XeF2 adsorbed on AlN(0001), with NH2 on three in four of the top Al atoms and NH3 on the rest (coverage 1.00 per nm², intact) was studied in ωB97M-V//r2SCAN+rVV10 (remark: not checked against measurements; the slab has an unscreened polarization field; at best metastable, as a reacted form is lower in r2SCAN+rVV10), where its ΔE$_{ads}$ (negative means binding) equals -0.33 eV.

An In atom (neighbours O at 2.16, 2.18, 2.22, 2.23, 2.46 and 2.53 Å; H at 1.78 Å; nearest metal Zn at 2.97 Å; 1.78 Å from the defect) at interstitial H (charge -1; as H on metal; nearest metals In at 1.8 Å, In at 2.1 Å, Zn at 2.3 Å, In at 3.2 Å and In at 3.3 Å) in a-InGaZnO (In:Ga:Zn = 5:1:3) was studied in LAK ΔSCF on r2SCAN geometries (remark: not checked against measurements; a learned potential made the glass; usually not the lowest form at this charge; includes a lasting rearrangement of the glass; without the cell's charged background, about 0.2 eV higher per unit of positive charge), where its In 3d XPS binding energy shift vs. the mean over In atoms in the defect-free film equals -0.37 eV.